{"compound": "TiMoVO6", "space_group": "P4_2nm", "method": "PBEsol+DMFT", "computed VBM–CBM gap [eV]": 0.00}
{"compound": "K2RuF2Cl4", "space_group": "C2/m", "system": "neutral vacant Ru site, 36-atom supercell", "method": "PBEsol+DMFT", "maximum long-time d-shell magnetic moment in the paramagnetic phase [μ_B]": 2.636, "instantaneous d-shell moment (maximum over sites) [μ_B]": 2.901}
{"compound": "beta′-Mg9Si5", "system": "Sn atom occupying a Si lattice site (site 1 of 3), substituted fraction x = 1/10", "method": "MN15-L", "remark": "doubtful: the average over energy may be far from the value at the Fermi level itself, and can even change the other way", "average DOS within approximately ±0.4 eV of the Fermi level [states/eV per atom]": 0.053}
{"compound": "Ti2Ni3Si4", "space_group": "P2_1/c", "system": "Zr atom occupying a Ti lattice site, substituted fraction x = 1/8", "method": "DFT-HSE06", "average DOS within approximately ±0.4 eV of the Fermi level [states/eV per atom]": 0.312}
{"compound": "In2CuMnS4", "space_group": "I-42m", "system": "Al atom occupying a Mn lattice site, substituted fraction x = 1/4", "method": "HSEsol", "cell spin magnetic moment [μ_B]": 11.33, "largest atomic spin magnetic moment [μ_B]": 4.219}
{"compound": "Mg2Rh5CoB2", "space_group": "P4/mbm", "system": "neutral B on the Rh site (14-fold site), 40-atom supercell", "method": "DFT-HSE06", "average DOS within approximately ±0.4 eV of the Fermi level [states/eV per atom]": 0.242, "spin polarization near the Fermi level [%]": 0.73, "cell spin magnetic moment [μ_B]": 11.12, "largest atomic spin magnetic moment [μ_B]": 2.525}
{"compound": "KIBr", "space_group": "C2/m", "method": "MACE-MPA-0 (machine-learned potential)", "mean atomic volume [Å³ per atom]": 48.4}
{"compound": "MgLa2CoC", "space_group": "P4/mmm", "method": "DFT-r2SCAN", "lattice parameter a [Å]": 5.481, "lattice parameter c [Å]": 3.651}
{"compound": "SrLaAgSe3", "space_group": "P2_1/m", "system": "(001) surface plane, film thickness 9.7 Å", "method": "HISS+SOC", "computed VBM–CBM gap [eV]": 2.38}
{"compound": "Ba2ZnGa4Ge3", "space_group": "P-4m2", "system": "neutral Zn-on-Ga antisite (site 3 of 3), 30-atom cell", "method": "HISS", "average DOS within approximately ±0.4 eV of the Fermi level [states/eV per atom]": 0.236}
{"compound": "WCr3", "system": "(110) film, about 8 Å thick", "method": "HSE12", "average DOS within approximately ±0.2 eV of the Fermi level [states/eV per atom]": 0.505}
{"compound": "KAlSeTe", "space_group": "I2_12_12_1", "method": "DFT-PBEsol", "mean atomic volume [Å³ per atom]": 31.9}
{"compound": "Al2PAs", "space_group": "C2", "system": "neutral vacant P site (site 1 of 3), 36-atom supercell, referenced to the pure elements", "method": "DFT (LDA)", "remark": "doubtful: it includes the strain energy of another functional's geometry", "formation energy E_f [eV]": 4.22}
{"compound": "Sr2Cu2ZrSe5", "space_group": "C2/m", "system": "neutral Cu vacancy, 30-atom cell, from the pure elements", "method": "r2SCAN+SOC", "remark": "doubtful: it includes the strain energy of another functional's geometry", "formation energy E_f [eV]": 0.54}
{"compound": "V4AuC2S", "space_group": "P-6m2", "method": "DFT-r2SCAN", "mean atomic volume [Å³ per atom]": 11.8}
{"compound": "La3Rh9B2Sb", "space_group": "P-3m1", "system": "F atom occupying a B lattice site, substituted fraction x = 1/4", "method": "DFT-r2SCAN", "average nearest-neighbor distance at the 6-coordinate dopant site [Å]": 2.584, "change in average atomic volume [%]": 0.441}
{"compound": "UAsTe", "space_group": "P4/nmm", "method": "rMS-RPBEl", "average DOS within approximately ±0.4 eV of the Fermi level [states/eV per atom]": 1.901, "spin polarization near the Fermi level [%]": 84.83, "largest atomic spin magnetic moment [μ_B]": 2.241, "experiment": "UAsTe (UGeTe type, I4/mmm): ordered moment = 1.6 μB (for U)"}
{"compound": "La2AgSi", "space_group": "P21/m", "method": "DFT-r2SCAN", "average DOS within approximately ±0.2 eV of the Fermi level [states/eV per atom]": 0.986}
{"compound": "Ti3InO", "space_group": "Cmcm", "system": "neutral vacant O site, 30-atom supercell, referenced to the pure elements", "method": "DFT-PBEsol", "formation energy E_f [eV]": 6.15}
{"compound": "Y2FeIrGa4", "space_group": "Amm2", "system": "neutral Fe-on-Ga antisite (next to 1 Fe, 1 Ga and 2 Ir), 32-atom cell, from the pure elements", "method": "DFT-PBEsol", "remark": "not the ground state", "formation energy E_f [eV]": 1.24}
{"compound": "Ba2Ir3O8", "space_group": "C2/m", "method": "DFT-HSE06", "average DOS within approximately ±0.4 eV of the Fermi level [states/eV per atom]": 0.228}
{"compound": "HfSnS2Te2", "space_group": "P3m1", "system": "Cl atom occupying a Te lattice site (site 4 of 4), substituted fraction x = 1/12", "method": "r2SCAN+D3(BJ)+SOC", "remark": "doubtful: it includes the strain energy of another functional's geometry", "substitution energy [eV]": -1.25}
{"compound": "Ir5InAl4", "space_group": "P4/mmm", "method": "DFT-HSE06", "average DOS within approximately ±0.2 eV of the Fermi level [states/eV per atom]": 0.188}
{"compound": "LaHO2", "space_group": "P21/m", "method": "MACE-MPA-0+D3(BJ) (machine-learned potential)", "bulk modulus B [GPa]": 87}